Simulation summary

With r2SCAN+rVV10, we obtain for TiCl$_4$ adsorbed on the clean α-Al$_2$O$_3$(0001) surface (coverage 0.73 per nm², intact) (remark: partly dissociated, with a bond stretched by over 18%) a shortest bond from adsorbate Cl to surface Al of 2.21 Å, a shortest bond from adsorbate Ti to surface O of 1.96 Å and a largest change in Ti-Cl bond length on adsorption of 0.490 Å.